DFT results

Crystal & Symmetry & System & Method & Remark & Result \\
\hline
TiAl₂ & Cmcm & V_{Al}⁰ center (next to 6 Al and 6 Ti), 36-atom supercell, Ti-rich conditions & r2SCAN & doubtful: it includes the strain energy of another functional's geometry & defect formation enthalpy ΔH_f 1.7 eV \\
Bi₂O₂Se & I4/mmm & (101) facet, film thickness 11.1 Å & MACE-MPA-0 (machine-learned potential) & - & surface energy γ 0.4 J/m2 \\
ScAlN₂ & R3̄m & - & r2SCAN & - & calculated band gap 1.1 eV \\
BiSbSTe2 & R3m & - & PBE+D3(BJ) & - & hole effective mass (harmonic mean over directions) 0.157 m0 \\
Ge₂CSi₃N₈ & Pm & - & PBEsol & - & conduction-band effective mass 0.52 m0 \\
HfNbW₄Zr₂Si₈ & Pm & - & r2SCAN & - & theoretical density 9.497 g cm⁻³; average nearest-neighbor distance ⟨d_NN⟩ 2.551 Å; unit-cell edge length a 6.188 Å; lattice constant b 4.038 Å; cell parameter along the c axis 9.901 Å; cell angle beta (conventional cell) 92.16 ° \\
BiLaO₃ & R3c & - & PBE & - & calculated band gap 3.2 eV \\
auricupride (AuCu₃) & - & (111) facet, film thickness 6.5 Å & LDA & doubtful: the k-mesh, or the interpolation on it, may be too coarse & surface energy γ 2.0 J/m2 \\